{"compound": "Ba₂ZnH₆", "space_group": "No. 164", "method": "r2SCAN", "remark": "without LO-TO splitting", "top zone-centre optical mode [cm-1]": 1226}
{"compound": "GeHfO₃", "space_group": "No. 160", "method": "PET-OMAD-S+D3(BJ) (machine-learned potential)", "elastic-constant Debye temperature T_D [K]": 355.9}
{"compound": "AgGeSeS2", "space_group": "C2/m", "system": "-1.5% biaxial strain in the (001) plane", "method": "HSE06+D3(BJ)", "D(E) averaged from about 0.2 eV below to about 0.2 eV above E_F [states/eV per atom]": 0.414, "strain energy [meV per atom]": 2.022, "direction-averaged in-plane stress σ_ip (positive for tension) [GPa]": -0.957}
{"compound": "TiRhCu", "space_group": "No. 15", "method": "r2SCAN", "a [Å]": 4.723, "lattice parameter b [Å]": 7.877, "lattice parameter c [Å]": 4.785, "theoretical density [g/cc]": 8.576, "mean NN distance [Å]": 2.517, "lattice angle β of the conventional cell [degrees]": 111.2}
{"compound": "AgGaSe2", "space_group": "R-3m", "method": "optB88-vdW", "D(E) averaged from about 0.2 eV below to about 0.2 eV above E_F [states/eV per atom]": 0.097}
{"compound": "HfPd2Mn", "space_group": "I4/mmm", "method": "PBEsol", "remark": "doubtful: differences from other cells or methods may come from unequal k-meshes, smearings or other settings", "incompressibility [GPa]": 167}
{"compound": "L12 Fe₃Pt", "system": "+3% biaxial strain in (111), no Poisson relaxation", "method": "PBEsol", "D(E) averaged from about 0.2 eV below to about 0.2 eV above E_F [states/eV per atom]": 1.129, "mean carrier speed at the Fermi energy [10⁵ m/s]": 3.007, "spin polarisation of the electronic states near the Fermi level [%]": -59.92, "maximum spin magnetic moment on a single atom [Bohr magnetons]": 2.774, "strain energy [meV per atom]": 26.80, "direction-averaged in-plane stress σ_ip (positive for tension) [GPa]": 10.77, "measured": "unstrained Fe3Pt (ordered fcc, Pm-3m): ordered moment 2.7 μB (for Fe)"}
{"compound": "Nb₂ZrTiS₄Se₄", "space_group": "No. 12", "method": "r²SCAN+D3(BJ)", "theoretical density [g/cc]": 4.967, "mean NN distance [Å]": 2.508, "a [Å]": 12.07, "lattice parameter b [Å]": 6.999, "lattice parameter c [Å]": 8.500, "lattice angle β of the conventional cell [degrees]": 134.3}
{"compound": "B8 BeTe", "method": "PBEsol", "volume [Å³/atom]": 18.7}
{"compound": "Sc₂ZnO₄", "space_group": "No. 160", "method": "SOGGA11", "elastic modulus C13 [GPa]": 79.56, "elastic modulus C33 [GPa]": 191.6, "elastic modulus C44 [GPa]": 46.88, "ν_VRH": 0.336, "longitudinal sound velocity v_l (polycrystalline) [km/s]": 6.990, "polycrystalline shear wave velocity [km/s]": 3.472}
{"compound": "TaNbWRu₃", "space_group": "No. 6", "method": "WC", "remark": "doubtful: it includes the strain energy of another functional's geometry", "ΔE_f [eV/atom]": -0.17}
{"compound": "CsMgAs", "space_group": "No. 12", "method": "HSE06", "computed energy band gap [eV]": 1.22}
{"compound": "TaVIr₂O₈", "space_group": "No. 71", "system": "-0.5% equibiaxial strain in (001)", "method": "PBEsol", "D(E) averaged from about 0.4 eV below to about 0.4 eV above E_F [states/eV per atom]": 0.393, "spin polarisation of the electronic states near the Fermi level [%]": 28.04, "maximum spin magnetic moment on a single atom [Bohr magnetons]": 0.827, "strain energy [meV per atom]": 1.133, "direction-averaged in-plane stress σ_ip (positive for tension) [GPa]": -3.514}
{"compound": "K₃CuC₄N₄", "space_group": "No. 161", "method": "AM05", "volume [Å³/atom]": 19.6}
{"compound": "MoCoRh5Ge", "space_group": "Pmmm", "method": "r2SCAN", "theoretical density [g/cc]": 11.43, "mean NN distance [Å]": 2.641, "a [Å]": 3.750, "lattice parameter b [Å]": 5.327, "lattice parameter c [Å]": 5.399, "⟨d_NN⟩ (Ge site, 12-fold coordination) [Å]": 2.681}
{"compound": "Au₂ZnSiTe₄", "space_group": "No. 82", "method": "r2SCAN", "volume [Å³/atom]": 29.2}
{"compound": "Zn2Al", "space_group": "Cmmm", "method": "r2SCAN", "theoretical density [g/cc]": 5.810, "mean NN distance [Å]": 2.755, "a [Å]": 3.920, "lattice parameter b [Å]": 11.76, "lattice parameter c [Å]": 3.912, "⟨d_NN⟩ (Zn site, 12-fold coordination) [Å]": 2.768}
{"compound": "CsAu", "space_group": "Fm-3m", "method": "PBEsol+D3(BJ)+SOC", "computed minimum direct band gap [eV]": 2.081}
{"compound": "Ga₃N₂P", "space_group": "No. 157", "method": "PET-OMat-S (machine-learned potential)", "volume [Å³/atom]": 14.5}
{"compound": "NbPdGe", "space_group": "No. 194", "method": "mBEEF", "D(E) averaged from about 0.2 eV below to about 0.2 eV above E_F [states/eV per atom]": 0.561}
{"compound": "Mg₂TeF₂", "space_group": "No. 139", "method": "r2SCAN", "theoretical density [g/cc]": 4.640, "mean NN distance [Å]": 2.339, "a [Å]": 3.674, "lattice parameter c [Å]": 11.36, "⟨d_NN⟩ (Mg site, 4-fold coordination) [Å]": 2.143}
{"compound": "GaAlB₂As₃P", "space_group": "No. 6", "method": "HLE17", "average electron effective mass [m_0]": 0.15}
{"compound": "SrAlZn₂Si₂", "space_group": "No. 164", "method": "LDA", "computed energy band gap [eV]": 0.00}
{"compound": "Mg₆CdZnSe₈", "space_group": "No. 123", "system": "cell parameters taken from Mg₆CdZnS₈", "method": "PBEsol", "remark": "doubtful", "D(E) averaged from about 0.4 eV below to about 0.4 eV above E_F [states/eV per atom]": 0.083}
{"compound": "MgAg₂SnSe₄", "space_group": "No. 111", "method": "PBEsol", "ΔE_f [eV/atom]": -0.44}
{"compound": "CaRuAs", "space_group": "No. 187", "method": "LDA", "remark": "doubtful", "mean carrier speed at the Fermi energy [10⁵ m/s]": 3.373}
{"compound": "TiIrRhIn", "space_group": "No. 119", "method": "PET-OMAD-S (machine-learned potential)", "ΔE_f [eV/atom]": -0.62}
{"compound": "Ba₂Y₂O₅", "space_group": "No. 46", "method": "MACE-MPA-0 (machine-learned potential)", "Voigt–Reuss–Hill shear modulus [GPa]": 37.65, "VRH-averaged elastic modulus E [GPa]": 98.23, "highest Γ-point phonon frequency of the simulation cell [cm-1]": 605.0, "ν_VRH": 0.305, "longitudinal sound velocity v_l (polycrystalline) [km/s]": 5.124, "polycrystalline shear wave velocity [km/s]": 2.716}
{"compound": "NaLiTa₂S₄", "space_group": "No. 164", "method": "PET-OMAD-S (machine-learned potential)", "ΔE_f [eV/atom]": -1.32}
{"compound": "PrMn₂SiGe", "space_group": "No. 63", "method": "PET-OMat-S (machine-learned potential)", "volume [Å³/atom]": 17.2}
{"compound": "Ruddlesden–Popper Cs₂CdCl₄", "method": "r2SCAN", "softest optical mode frequency at q = 0 (negative if unstable) [cm-1]": 43.88}
{"compound": "Rb2KInI4", "space_group": "P2/m", "method": "PET-OMat-S (machine-learned potential)", "ΔE_f [eV/atom]": -1.35}